r²SCAN+SOC predicts that In2La5LuN2 in I4/mmm has a ΔHf of -1.0 eV atom⁻¹.

DFT-LDA gives Cu2GaO4Sc in P-3m1 (remark: doubtful: it includes the strain energy of another functional's geometry) a ΔHf of -2.1 eV atom⁻¹.

r²SCAN+SOC gives CaLa2Zn3 in P4/mmm a ΔHf of -0.3 eV atom⁻¹.

PET-OMat-S (machine-learned potential) gives In2GeSTe2 in P3m1 a ΔHf of -0.2 eV atom⁻¹.

DFT-LDA gives RhAl3 in Pmmn (remark: doubtful: it includes the strain energy of another functional's geometry) a ΔHf of -0.6 eV atom⁻¹.

PET-OMat-S (machine-learned potential) gives C2InSiTi4 in P-6m2 a ΔHf of -0.8 eV atom⁻¹.

TM predicts that SSe5W2Zr in Cm (remark: doubtful: it includes the strain energy of another functional's geometry) has a ΔHf of -0.8 eV atom⁻¹.

optB88-vdW predicts that HfSeH2 in R-3m has a ΔHf of -0.8 eV atom⁻¹.